Simulation summary

crystal	symmetry	case	theory	remark	result
amorphous In-Ga-Zn oxide (In:Ga:Zn = 3:1:1)	-	In atom (bonded to 5 O; 3.10 Å from the defect) at interstitial H (charge -1; as H on metal; nearest metals Zn at 1.7 Å, In at 1.9 Å, Zn at 2.5 Å, Ga at 3.0 Å and In at 3.1 Å)	HSE06 on r²SCAN geometries	such values missed their lab check, which had only other elements; a learned potential made the glass; usually not the lowest form at this charge	C_Q (e²qQ/h) of ¹¹⁵In -256 MHz
ScPd	Pm-3m	-	PBEsol	not checked against measurements	electron-phonon coupling constant λ 0.402; transport lambda from the Eliashberg transport spectral function, 2∫α²_trF(ω)/ω dω 0.490; ω_log 10.8 meV
the aqueous oxidation of the Si-Si bond of SiH2(OH)-SiH2CH3 (a cluster model of carbon-doped silicon) by H2O2	-	3 further explicit waters, etchant at 1 mol/L, multistep oxidation	r²SCAN-D4/SMD//B3LYP-D4	this method missed its lab check; the change with temperature is unreliable	common logarithm of the transition-state theory (TST) rate per bond per second in 1 molar etchant at 80 °C 1.2
aqueous cleavage of the Si-O bond of Si(OH)2-O in the ring Si(OH)2O(Si(OH)2O)2 (a cluster model of strained SiO2) by water (helped by H3PO4)	-	with 3 extra explicit water molecules and 1 M etchant, via an associative route	ωB97M-V/C-PCM//B3LYP-D4	this method missed its lab check	free energy of the pre-reaction complex with respect to the isolated reactants at 25 °C 20.5 kJ mol⁻¹; first transition-state free energy referenced to the reactants at infinite separation (silicon–oxygen bond formation, 25 °C) 36.3 kJ mol⁻¹; ΔG(separated reactants → intermediate adduct) at 25 °C 38.0 kJ mol⁻¹; ΔG_TS2 (Si-O breaking + 3 H transfers, T = 25 °C, relative to the free reactants) 75.1 kJ mol⁻¹; free energy of the product complex with respect to the isolated reactants at 25 °C 35.2 kJ mol⁻¹
Mo(110)/NbSi2(0001) (bcc/C40) heterostructure	-	from bottom to top, interface supercell of 11:4 surface cells, strain no more than 2.4%, close-packed rows 11° off those of the crystal before	RPBE	the same calculation in r2SCAN missed its lab check; an idealized interface	work of adhesion between bottom Mo and top NbSi2 3.68 J/m²
a shorted capacitor of wurtzite AlN (0001) between RuAl(110) electrodes	-	8 cation planes thick, CsCl-type RuAl strained to fit the film, abrupt single-domain model	RPBE on r²SCAN+rVV10 geometries	not checked against measurements; the electrode is strained by up to 6.2%; an electrode reconstructed	E⊥ in the film (normal to the film plane, negative if opposing P) 1.8 MV/cm
thermal TiSi ALD on Si-terminated TiSi(210) (b < c < a) using a TiCl4/SiH3Cl pulse sequence	-	doses: 10 Pa for 2 s then 100 Pa for 10 s, with 5 s purges	a mean-field microkinetic model on r²SCAN+rVV10//rev-vdW-DF2 (worse than guessing on published processes)	this model missed its lab check; no growth of TiSi; that may be false, as this functional puts deposition too far uphill	net Si deposition per ALD cycle at 400 °C 0.00 atoms/nm²; net Ti deposition per ALD cycle at 400 °C 0.00 atoms/nm²
perovskite SrHfO3	-	(001) film at 0% biaxial strain, space group Pnma, pseudocubic axes a ≤ b, single domain at 0 K and fixed strain	PBEsol	not checked against measurements	average static dielectric constant 30.2; total (electronic + ionic) out-of-plane dielectric constant 29.3; εa(0) 29.1; static dielectric tensor component εbb 32.0; total (ionic + electronic) dielectric constant in the c direction 29.3
NH* + * → H* + N* on Ir(211), with * a surface site	-	-	harmonic transition-state theory on r²SCAN+rVV10//rev-vdW-DF2	the same calculation in rev-vdW-DF2 missed its lab check on barriers	200 °C forward rate constant, log10(k/s⁻¹) 2.4; 300 °C forward rate constant, log10(k/s⁻¹) 4.2; 400 °C forward rate constant, log10(k/s⁻¹) 5.5; log10(k_rev/s⁻¹) at 300 °C, per site at unit coverages 1.3
non-crystalline TiO2 with 4.1 surface OH groups per square nanometer	-	reaction O-H* + MoO2Cl2 → O-MoO2Cl* + HCl at a full inhibitor layer of trimethoxy(propyl)silane (bound by Si(nPr)(OMe)3 + H* → SiC5H13O2* + CH4O; 2.0 per nm²), less one molecule per cell,, 1.46 nm² of surface per supercell	HSE06-D3(BJ)//r²SCAN+rVV10	not checked against measurements; one patch of a glass that a learned potential made	apparent activation energy relative to the separated reactants -0.36 eV; activation energy Ea referenced to the adsorbed state 1.11 eV; shift of the transition-state energy by the inhibitor, inhibited less uninhibited surface, each at its best site 0.70 eV; reaction energy before product desorption, relative to the separated reactants -0.81 eV; ΔE, separated reactants → separated products -0.32 eV
pristine RuAl(110)	-	N atom (in C6H18N3Si; bonded to 2 C and Si; N-C 1.44 to 1.45 Å, N-Si 1.74 Å) of reacted SiH(NMe2)3 (split into C6H18N3Si (on Ru) and H (on Ru)), coverage = 1.00/nm2	RPBE ΔSCF on r²SCAN+rVV10 geometries	its lab check passed, but had no case like this; other products may be lower	N 1s BE (vs. EF, one-point calibration to experiment) 398.19 eV
N_O in amorphous In-Ga oxide (In:Ga = 1:2)	-	O site, original bond lengths 1.82 Å (Ga), 2.10 Å (In), 2.21 Å (In)	r²SCAN	a learned potential made the glass; not checked against measurements, and a related check on crystals missed; the RPA puts such levels lower in energy; one site in one model	(+/−) thermodynamic transition level below the conduction band edge 1.03 eV
O vacancy filled by one H in amorphous In-Ga-Zn oxide, In:Ga:Zn atomic ratio 2:1:2	-	+1 charge state, H–Ga and H–Zn bond lengths 1.57 and 2.03 Å, shortest H···O distance 2.37 Å	r²SCAN	a learned potential made the glass; this method's wavenumbers just missed their lab check	highest H vibrational frequency in the harmonic approximation 1910 1/cm; Bader charge of the hydrogen atom -0.43 e
an extra Zn atom in amorphous AlN	-	charge +1, mean over cells' lowest sites	r²SCAN	this method missed its lab check; a learned potential made the glass	separation of the zinc atom from its closest neighbor 1.90 Å
wurtzite GaN with Gd on 8.33% of the cation sites	-	(0001) film at 0% biaxial strain, one quasi-random Ga44Gd4N48 cell	r²SCAN+rVV10	not checked against measurements	lattice constant a 3.235 Å; c 5.220 Å
decomposition of surface-bound Si2H6 to 2 surface-bound SiH3 fragments on cobalt/silicon-terminated CoSi(100)	-	-	harmonic transition-state theory on rev-vdW-DF2	this method missed its lab check on barriers; it probably has a faster way to split	200 °C forward rate constant, log10(k/s⁻¹) 6.7; 300 °C forward rate constant, log10(k/s⁻¹) 7.7; 400 °C forward rate constant, log10(k/s⁻¹) 8.4; log10(k_rev/s⁻¹) at 300 °C, per site at unit coverages 6.0; log10 of the reactive sticking coefficient at 300 °C 0.0